Computed values

trigonal VMnInF6 [P312, No. 149], neutral O(i) defect, 27-atom simulation cell; PBE0-1/3; computed largest spacing between adjacent energy levels near the Fermi level 2.062 eV; computed energy gap between occupied and unoccupied states 1.219 eV; net μ_spin per cell 19 Bohr magnetons; largest on-site spin moment 4.661 Bohr magnetons
tetragonal SnCoK2O4 [I-4, No. 82], neutral V(K) defect (site 2 of 2), 32-atom simulation cell; HSE06; computed largest spacing between adjacent energy levels near the Fermi level 1.954 eV; computed energy gap between occupied and unoccupied states 0.000 eV; net μ_spin per cell 13 Bohr magnetons; largest on-site spin moment 2.795 Bohr magnetons
tetragonal B3As2Sb [I-4m2, No. 119], Ge(As) defect, 1/10 substitution; mTASK; computed largest spacing between adjacent energy levels near the Fermi level 1.157 eV; computed energy gap between occupied and unoccupied states 0.000 eV
cubic PbS2 [Pa-3, No. 205], In(Pb) defect, 1/16 substitution; HSE06; computed largest spacing between adjacent energy levels near the Fermi level 0.539 eV; computed energy gap between occupied and unoccupied states 0.000 eV
rhombohedral Zn2Cd5Se3Te4 [R3m, No. 160]; M06-SX; computed largest spacing between adjacent energy levels near the Fermi level 1.062 eV; computed energy gap between occupied and unoccupied states 1.062 eV
monoclinic TaBa2N3 [C2/c, No. 15], C(N) defect (site 1 of 4), 1/12 substitution; HSE06; computed largest spacing between adjacent energy levels near the Fermi level 1.385 eV; computed energy gap between occupied and unoccupied states 0.810 eV; net μ_spin per cell 1 Bohr magnetons; largest on-site spin moment 0.402 Bohr magnetons
VP2O7 [P1]; PBEsol (remark: doubtful: it relaxed to a cell whose proportions differ from the given one's by over 8%); computed largest spacing between adjacent energy levels near the Fermi level 2.659 eV; computed energy gap between occupied and unoccupied states 1.079 eV
monoclinic GaAgSe2O8 [C2/m, No. 12], neutral V(Ga) defect, 48-atom simulation cell; PBEsol; computed largest spacing between adjacent energy levels near the Fermi level 1.359 eV; computed energy gap between occupied and unoccupied states 0.000 eV
double perovskite WLaMgNaO6 [C2/m, No. 12], Sr(Na) defect, 1/4 substitution; MS-PBEl (remark: doubtful: the moment doesn't fit the electron count, so bands are partly filled on this k-mesh); computed largest spacing between adjacent energy levels near the Fermi level 3.376 eV; computed energy gap between occupied and unoccupied states 0.000 eV
monoclinic ordered BiSbSe0.5Te2.5 [C2/m, No. 12]; HSE06+D3(BJ); computed largest spacing between adjacent energy levels near the Fermi level 0.550 eV; computed energy gap between occupied and unoccupied states 0.550 eV
CdHgTe2 [P3m1], Zn substituting for Hg (site 2 of 2), 1 in 8; r²SCAN+D3(BJ); computed largest spacing between adjacent energy levels near the Fermi level 0.398 eV; computed energy gap between occupied and unoccupied states 0.398 eV
monoclinic Al3GaIn3N7 [Cm, No. 8]; PBEsol+D3; computed largest spacing between adjacent energy levels near the Fermi level 0.979 eV; computed energy gap between occupied and unoccupied states 0.979 eV
triclinic ordered Na2CaGeI0.5Cl5.5 [P1, No. 1], near configuration; r²SCAN; computed largest spacing between adjacent energy levels near the Fermi level 3.917 eV; computed energy gap between occupied and unoccupied states 3.917 eV
zinc-blende GaN [F-43m, No. 216]; HSE06; computed largest spacing between adjacent energy levels near the Fermi level 3.043 eV; computed energy gap between occupied and unoccupied states 3.043 eV [experiment: band gap 3.3 eV (zincblende, 0 K, direct)]
hexagonal LaKO2 [P63/mmc, No. 194], neutral V(K) defect, 32-atom simulation cell; r²SCAN+D4; computed largest spacing between adjacent energy levels near the Fermi level 4.251 eV; computed energy gap between occupied and unoccupied states 0.000 eV
tetragonal Sc4Y3N7 [I4mm, No. 107], Zr(Sc) defect (site 1 of 4), x_Zr = 12.5%; HSE06; computed largest spacing between adjacent energy levels near the Fermi level 0.347 eV; computed energy gap between occupied and unoccupied states 0.000 eV